Simulation summary

RbNaH2 in Amm2
functional: r2SCAN+D4
remark: doubtful: the cell and its end members may not have kept one structure
energy of mixing from NaH and RbH in the P63/mmc structure: 58.66 meV/atom